According to HSE06, rhodium orthovanadate (RhVO$_4$) (P4$_3$) has a bulk modulus in HSE06 of 137 GPa, a shear modulus in HSE06 of 64 GPa and a Young's modulus in HSE06 of 167 GPa.